Simulation summary

scheelite-type strontium molybdate by r²SCAN, of the electrons alone, at long wavelengths → optical index n 1.859, birefringence 0.002; vs expt.: refractive index = 1.91 (at 589 nm)
FeV₂O₆ [C2/m] by HSE06, on the structure from r²SCAN+U, of the electrons alone, at long wavelengths → optical index n 2.253, birefringence 0.169
Sr₄As₂O [I4/mmm] by PBEsol, of the electrons alone, at long wavelengths → optical index n 2.840, birefringence 0.149
Sr12Al14O33 [P1] by r²SCAN0, of the electrons alone, at long wavelengths → optical index n 1.581, birefringence 0.008
MgCrP₂O₇ [C2] by HSE06, of the electrons alone, at long wavelengths → optical index n 1.672, birefringence 0.014
Zn₂Fe₃CrO₈ [R3̄m] by HSE06, on the structure from r²SCAN+U, of the electrons alone, at long wavelengths → optical index n 2.156, birefringence 0.013
Be2TeSe [I-42d] by r²SCAN, of the electrons alone, at long wavelengths → optical index n 2.514, birefringence 0.004
NiTeO₄ [P2/c] by HSE06, on the structure from r²SCAN+U, of the electrons alone, at long wavelengths → optical index n 2.074, birefringence 0.129